| Compound | Case | Method | Remark | ΔE_B(As 3d5/2) relative to the substrate line [eV] | Initial-state contribution to the substrate-referenced arsenic 3d5/2 binding-energy shift [eV] | Final-state relaxation term in BE(As 3d5/2) − BE(substrate As 3d5/2) [eV] |
|---|---|---|---|---|---|---|
| bare GaAs(110) | surface As atom (bonded to 3 Ga, and to Mo of the adsorbate; 0.2 Å below the adsorbate-free surface's top heavy atom) beside intact adsorbed MoF6, coverage 0.74 per nm² | r2SCAN ΔSCF on r2SCAN+rVV10 geometries | its lab check passed, but had no case like this | 0.23 | 0.33 | -0.10 |